phosphorus diffusion along the Σ5 (310)[001] symmetric tilt grain boundary in fcc iridium | PBEsol (remark: the same calculation in r2SCAN missed its lab check) | E_seg relative to the most stable bulk Ir site (negative = bound) -2.26 eV
Th diffusion along the coincidence interface of Ir(111) with two sheets of graphene, lattice-matched at 13:16 surface cells with a 13.9° twist, mismatch strain of -0.5% and -0.5% taken up by graphene | RPBE+D4 (remark: the same calculation in r2SCAN missed its lab check; an idealized interface; its electronic state is unsure; its dispersion energy is unsure) | E_seg relative to the most stable bulk Ir site (negative = bound) -4.61 eV
Co diffusion along the Ir(111)/Ti-terminated TiN(111) coincidence interface, 16:13 coincidence cell, rotation angle 13.9°, TiN strained by 0.8% and 0.8% | PBEsol (remark: the same calculation in r2SCAN missed its lab check; an idealized interface) | E_seg relative to the most stable bulk Ir site (negative = bound) -0.15 eV
O diffusion along the coincidence interface of Ir(111) with O-terminated α-quartz SiO2(0001), 13:4 coincidence cell, rotation angle 13.9°, SiO2 strained by -0.4% and -0.4% | PBEsol (remark: the same calculation in r2SCAN missed its lab check; an idealized interface; metastable, as the host can rebuild around the defect) | E_seg relative to the most stable bulk Ir site (negative = bound) -3.05 eV